* Fe₇Ir (I4/mmm, #139), neutral Fe-on-Ir antisite defect (FeIr), Fe-rich case, periodic cell with 32 atoms: MACE-MPA-0 (machine-learned potential) E_form -0.03 eV